Computed values

formula  symmetry  system  method  remark  result
CoFe  -  (100) film, about 8 Å thick  LDA  doubtful  spin polarization near the Fermi level -69.97 %
Ru3Co(001) slab  C2/m  9.1 Å film  GGA-PBEsol  -  spin polarization near the Fermi level 3.00 %
TiAu2  -  slab model of the (001) surface, about 13 Å thick  WC  doubtful  spin polarization near the Fermi level 15.02 %
Co2CrSi Heusler alloy  -  arsenic on the silicon site (AsSi), 1 in 8  r²SCAN  doubtful: the average over energy may be far from the value at the Fermi level itself, and can even change the other way  spin polarization near the Fermi level 98.47 %
MnS2  Fd-3m  -  GGA-PBE  doubtful: the average over energy may be far from the value at the Fermi level itself, and can even change the other way  spin polarization near the Fermi level -10.18 %
Mg6Cu16Si7-type Mn6Ni16Ge7  -  lead on the germanium site (PbGe) (site 1 of 2), 1 in 7  LDA  doubtful: the average over energy may be far from the value at the Fermi level itself, and can even change the other way  spin polarization near the Fermi level -12.39 %
NbCo2Ni  P4/mmm  zirconium on the niobium site (ZrNb), 25% Zr  GGA-PBEsol  doubtful: the average over energy may be far from the value at the Fermi level itself, and can even change the other way  spin polarization near the Fermi level -38.30 %
TiCoCu2  Pmmm  (110) surface, 8.7 Å film  revPBE  -  spin polarization near the Fermi level -17.12 %
C14 Laves phase TiFe2  P63/mmc  Mo substituting for Fe (site 2 of 2), 12.5% Mo  LDA  -  spin polarization near the Fermi level -7.89 %; total spin moment m_s of the cell 5.772 μ_B; maximum site-projected spin moment 1.012 μ_B
KCoMnAs2(100) slab  I-4m2  5.7 Å film  PW91  doubtful  spin polarization near the Fermi level 4.65 %
Fe3Co3NiPd2(10-10) slab  P31m  7.7 Å film  GGA-PBEsol  -  spin polarization near the Fermi level -72.56 %
L10 FePt  P4/mmm  (110) surface, 7.6 Å film  GGA-PBEsol  doubtful  spin polarization near the Fermi level -52.90 %
L21 VCo2Al  -  -  r²SCAN  doubtful: the average over energy may be far from the value at the Fermi level itself, and can even change the other way  spin polarization near the Fermi level 88.70 %
MnFeNi2(100) slab  I-4m2  3.6 Å film  LDA  doubtful  spin polarization near the Fermi level -61.46 %
Ce2BiO2(101) slab  I4/mmm  3.8 Å film  GGA-PBEsol  -  spin polarization near the Fermi level 92.34 %; maximum site-projected spin moment 0.567 μ_B
Co2FeAl  Fm-3m  gallium on the iron site (GaFe), 1 in 8  WC  doubtful: the average over energy may be far from the value at the Fermi level itself, and can even change the other way  spin polarization near the Fermi level 2.92 %
NiAg3Cu4  Cm  -  r2SCAN+rVV10  doubtful  spin polarization near the Fermi level -26.88 %; maximum site-projected spin moment 0.503 μ_B
MnCoNi2  F-43m  (110) surface, 4.0 Å film  GGA-PBEsol  -  spin polarization near the Fermi level -65.09 %; maximum site-projected spin moment 3.522 μ_B
MnP-type CoAs  -  -  GGA-PBE  doubtful: the average over energy may be far from the value at the Fermi level itself, and can even change the other way  spin polarization near the Fermi level 8.74 %
MnFeTe2  P-3m1  (11-20) surface, 4.1 Å film  GGA-PBE  -  spin polarization near the Fermi level -8.19 %; maximum site-projected spin moment 4.063 μ_B
CsCl-type HfCo  -  -  GGA-PBE  doubtful  spin polarization near the Fermi level 12.81 %
NiFe  -  slab model of the (110) surface, about 9 Å thick ({100} on the underlying cubic axes)  PW91  doubtful  spin polarization near the Fermi level -68.34 %
KFeF3  I4/mcm  -  r²SCAN  -  spin polarization near the Fermi level -100 %
PdNi2(10-10) slab  P-3m1  9.1 Å film  GGA-PBE  -  spin polarization near the Fermi level -76.68 %
GdCuAs2  P4/nmm  -  GGA-PBE  doubtful  spin polarization near the Fermi level -0.04 %
Y3Fe2  P63/m  -  GGA-PBEsol  -  spin polarization near the Fermi level -28.75 %
CeAgSb2(100) slab  P4/nmm  4.4 Å film  r²SCAN  doubtful  spin polarization near the Fermi level 7.43 %
CaCo2As2  I4/mmm  germanium on the arsenic site (GeAs), 10% Ge  GGA-PBEsol  doubtful: the average over energy may be far from the value at the Fermi level itself, and can even change the other way  spin polarization near the Fermi level 8.51 %
Fe7Ru  P-6m2  neutral Fe vacancy (site 3 of 3), 24-atom cell  r2SCAN+rVV10  -  spin polarization near the Fermi level -13.65 %; total spin moment m_s of the cell 49.28 μ_B; maximum site-projected spin moment 2.887 μ_B
LiFeO2(11-20) slab  R-3m  5.6 Å film  GGA-PBEsol  doubtful  spin polarization near the Fermi level -70.76 %
C1b MnCoSb  -  nickel on the cobalt site (NiCo), 1 in 8  GGA-PBE  doubtful: the average over energy may be far from the value at the Fermi level itself, and can even change the other way  spin polarization near the Fermi level 67.03 %
fcc Ni(001) slab  -  5.3 Å film  GGA-PBEsol  -  spin polarization near the Fermi level -80.37 %; maximum site-projected spin moment 0.754 μ_B